Crystal, Space group, Theory, Formation energy [eV atom⁻¹]
MoReS4, C2/m, PBE+D3(BJ), -0.71